Calculated properties

monoclinic Ag$_{5}$Al (Cm), Si$_\text{Al}$, 1 in 6 | DFT-r2SCAN | lattice constant a 10.61 Å | lattice constant b 2.912 Å | lattice constant c 6.809 Å | mean distance from the doped site to its 12 nearest neighbours 2.849 Å | change in volume per atom -0.136 %
trigonal Nb$_{2}$C (P$\bar{3}$m1), Ti$_\text{Nb}$, 1 in 18 | DFT-r2SCAN | lattice constant a 3.126 Å | lattice constant c 4.975 Å | mean distance from the doped site to its 3 nearest neighbours 2.176 Å | change in volume per atom -0.456 %
Mo3ReS4Se4 (Imm2), W substituting for Mo (next to 4 S and 2 Se), 1 in 6 | r2SCAN+rVV10 | lattice constant a 3.223 Å | lattice constant b 25.55 Å | lattice constant c 5.623 Å | mean distance from the doped site to its 6 nearest neighbours 2.458 Å | change in volume per atom 0.058 %
In3Ga3AlAs7 (P1) | DFT-r2SCAN | lattice constant a 4.137 Å | lattice constant b 9.283 Å | lattice constant c 10.12 Å